First-principles data

When Ti:HfO2 in the antipolar Pbca phase, 12.5 cation% Ti (in-plane cell vectors of the polar phase's (001) plane scaled by 0% biaxial strain, own orientation of lowest energy, one special quasi-random Hf28Ti4O64 cell) is calculated with DFT-PBEsol (remark: not checked against measurements), the pseudocubic short-axis length is 4.977 Å, the intermediate pseudocubic lattice parameter is 5.001 Å and the length of the longest pseudocubic cell edge is 5.208 Å.
When a surface O atom (bonded to H, and to Zr of the adsorbate; accepting an H bond from O, donating an H bond to O; 1.5 Å below the adsorbate-free surface's top heavy atom) beside the adsorbed product of the step O-H* + O-Zr(NMe2)3* → (O)2Zr(NMe2)2* + HNMe2 (earlier: Zr(NMe2)4 binds at O-H and loses NMe2 as HNMe2) on OH-terminated amorphous InGaZnO4 (6.9 OH nm⁻²) (adsorbed at a surface density of 0.86 × 10¹⁴ per cm²) is calculated with r2SCAN+rVV10 (remark: one small patch, and a learned potential made the glass; the surface is metastable, as it has a lower form; the product may have lower forms), the O–H bond length is 0.97 Å, the substrate–adsorbate bond distance d(O–Zr) is 2.03 Å, the donated H-bond length (H···O) is 1.88 Å and the r(H···A) as hydrogen-bond acceptor from O–H is 1.91 Å.
We ran r2SCAN molecular dynamics on one impact of a neutral 75 eV Ar atom on initially clean Si(100)-p(2×2) buckled-dimer surface with F at a coverage of 13.5 × 10¹⁴ cm⁻² (0° incidence, aimed 0.1 Å from the midpoint of the widest opening between the uppermost atoms, line of flight 1.44 Å from a F atom lying 0.5 Å beneath the top and 0.89 Å from a Si atom lying 3.5 Å beneath the top, T_slab = 0 K) (remark: one trajectory, not a mean) and found that its distance of closest approach between the projectile and any F atom is 1.65 Å, its distance of closest approach between the projectile and any Si atom is 1.29 Å, its energy of the most energetic Si recoil in the target is 46.25 eV and its energy of the most energetic F recoil in the target is 3.62 eV.
We ran rev-vdW-DF2 on a single Cr adatom on bare InAs(110) (remark: the same calculation in r2SCAN+rVV10 missed its lab check on barriers; the adatom is metastable, as it's lower once it enters or rearranges the surface; it may sink or react before it hops; it lies within the top layers, so is no ordinary adatom) and found that its hopping diffusion barrier E_hop along the lowest-barrier direction is 0.436 eV.
When the vapor-phase conversion of MoI4 and SiH2Cl2 into MoHI3 and SiHCl2I by exchange of ligands is calculated with transition-state theory with Eckart tunneling on ωB97M-V//ωB97X-D3(BJ) (ωB97X-V for some structures) (remark: not checked against measurements), the base-10 logarithm of the limiting high-pressure rate constant k∞ in cm³ molecule⁻¹ s⁻¹ at 100 °C is -27.1, the base-10 logarithm of the limiting high-pressure rate constant k∞ in cm³ molecule⁻¹ s⁻¹ at 200 °C is -24.5, the base-10 logarithm of the limiting high-pressure rate constant k∞ in cm³ molecule⁻¹ s⁻¹ at 300 °C is -22.8 and the base-10 logarithm of the limiting high-pressure rate constant k∞ in cm³ molecule⁻¹ s⁻¹ at 400 °C is -21.6.
When the etch step (*O)3SiF + HF(g) → (*O)2SiF2 + *OH (HF breaking the Si-O back bond; biaxially strained by -2%) on α-cristobalite SiO2 cut along the (101) plane and hydroxylated to 4.9 Q³ Si–OH groups per nm² (periodic slab with a lateral area of 1.57 nm²) is calculated with transition-state theory on r2SCAN+rVV10 (remark: this method missed its lab check on barriers; a lower path may exist), the log10 of the elementary-step rate per free surface site in s⁻¹ from the gas at p = 1 Torr and T = 250 °C is -6.5, the log10 of the elementary-step rate per free surface site in s⁻¹ from the gas at p = 1 Torr and T = 600 °C is -2.8, the log10 of the elementary-step rate constant in s⁻¹ from the adsorbed state at T = 25 °C is -14.2, the log10 of the elementary-step rate constant in s⁻¹ from the adsorbed state at T = 250 °C is -2.9 and the log10 of the elementary-step rate constant in s⁻¹ from the adsorbed state at T = 600 °C is 3.2.
When the reaction Ni(acac)2* → Ni(CH3C(O)CHC(CH2)O)(acac)* + H* on Ni/Si-terminated NiSi(010) (axes b < a < c) (acac: acetylacetonate) is calculated with rev-vdW-DF2 (remark: the barrier may be far too high, as the path may not begin at the reactant's lowest pose), the length of the breaking C-H bond in the transition state is 1.53 Å, the ν_imag of the transition state (magnitude, slab frozen) is 780 cm⁻¹, the net charge on the adsorbate at the saddle point (Bader partitioning) is -2.05 e and the zero-point energy correction to the forward activation energy is -0.16 eV.
When the etch step *HfBr2 + HBr(g) → *HfBr2-Br + H (on 1 O), where Br is shared with Hf (HBr splitting its H-Br bond; once the site has reacted with 2 HBr) on bare monoclinic HfO2(001) (1.06 nm² cell) is calculated with rev-vdW-DF2//r2SCAN+rVV10 (remark: not checked against measurements; the surface is metastable, as it has a lower form), the Ea from the adsorbed state is 0.06 eV, the saddle-point energy relative to the separated reactants is -0.20 eV and the highest overall barrier between any state and a later state on the energy profile is 0.06 eV.
We ran TASK on r2SCAN+rVV10 geometries on a shorted metal-ferroelectric-metal structure of Pca2_1 ZrO2(111) with Ru(0001) as top and bottom electrodes (6 cation planes thick, hcp Ru strained to fit the film, abrupt single-domain model, polarization counted from cubic fluorite, with 1/2 N added for each outermost cation at its top interface, polarized toward the top interface) (remark: not checked against measurements) and found that its electric field across the film thickness (negative when opposing the polarisation) is 2.6 MV/cm.
We ran transition-state theory on PBEsol with r2SCAN+rVV10's prefactor on a stepped Ag(100) surface with a single Al adatom at a close-packed step (remark: the same calculation in r2SCAN+rVV10 missed its lab check on barriers) and found that its terrace hopping rate per path at 25 °C is 36 s⁻¹, its terrace hopping rate per path at 100 °C is 6600 s⁻¹, its terrace hopping rate per path at 250 °C is 2.5e+06 s⁻¹ and its terrace hopping rate per path at 400 °C is 6.7e+07 s⁻¹.
When H2* → 2 H* on CH2CHCH2-precovered Ir(211) (1.8 CH2CHCH2/nm²) (simulation cell of 1.09 nm² in the surface plane) is calculated with rev-vdW-DF2 (remark: this method missed its lab check on clean surfaces' barriers; the saddle is mainly another motion than the bond's breaking; the clean surface's value is doubtful), the transition-state energy relative to that on the clean surface, both referenced to the gas phase is 0.08 eV.
We ran transition-state theory on r2SCAN+rVV10 with PBEsol's prefactor on a stepped Rh(100) surface with a single Ag adatom at a close-packed step (remark: this method missed its lab check on barriers; the program warned about an electronic state; the slab's magnetism may be an artefact) and found that its interlayer mass-transport rate per path, hopping mechanism, downward, at 25 °C is 0.20 s⁻¹, its interlayer mass-transport rate per path, hopping mechanism, downward, at 100 °C is 85 s⁻¹, its interlayer mass-transport rate per path, hopping mechanism, downward, at 250 °C is 86000 s⁻¹ and its interlayer mass-transport rate per path, hopping mechanism, downward, at 400 °C is 4e+06 s⁻¹.
When the reactant complex of the gas-phase abstraction Cu(P(CH3)3)(acac) + CH3 → Cu(CH3C(O)CHC(CH2)O)(P(CH3)3) + CH4 (doublet; acac: acetylacetonate) is calculated with ωB97X-D3(BJ), the entropy difference ΔS vs. free reactants (298 K, 1 bar) is -146.6 J/(mol K), the d(Cu–C) of the additional bond between the reactants is 1.99 Å, the Cu-C MBO (additional reactant–reactant bond) is 0.89, the Σq_Hirshfeld (atoms of reactant 1) is 0.28 e and the spin density summed over the first reactant's atoms is 0.74.
We ran PBEsol on HSE06 geometries on a complex of aluminum incorporated on the zirconium sublattice and gallium incorporated on the hafnium sublattice (AlZr–GaHf) in ordered Hf0.5Zr0.5O2 [Pc] (polar orthorhombic phase, Hf and Zr in alternate (001) planes, charge -1, spin 1/2, about C1 symmetry, nucleus: Zr with 7 O at 2.01 to 2.42 Å, 2.42 Å from the atom with the most spin) (remark: this charge is never the stable one; the isotropic part lacks core polarization) and found that its b(⁹¹Zr) (axial hf coupling, A∥ = a + 2b) is 0.19 MHz.
We ran LDA + Kubo-Greenwood on PBEsol geometries on amorphous Ru36Si24N40 (a-Ru36Si24N40) (simulated melt quench, clamped nuclei) (remark: the same calculation in r2SCAN missed its lab check on glasses; the true value may be far higher, owing to localization; glasses richer in Si come out far too low; some light atoms bonded to each other; its elements have begun to separate, so it may depend on the cell's size; quenched so fast that a real film may be bonded otherwise; not fully relaxed; a learned potential made the glass) and found that its residual resistivity ρ0 is 380 μΩ-cm.
When InGaZnO4:Nb (R3m) at a doping concentration of 4.9×10²⁰ cm⁻³ (4% of Ga replaced) (Ga/Zn layer-ordered crystal, periodic neutral dopants on Cs sites, pristine r2SCAN cell, no SOC) is calculated with LAK on r2SCAN geometries (remark: the same calculation in HSE06 missed its lab check), the theoretical carrier-induced bandgap shift at matched electron density (undoped host, uniform neutralising background) is 0.012 eV, the blue shift of the absorption edge of the undoped host at the same electron concentration in jellium is 1.133 eV, the electron optical effective mass (undoped host, same electron concentration, jellium background) is 0.415 m_0 and the unscreened Drude plasma energy with the dopants replaced by jellium at the same free-electron density is 1.81 eV.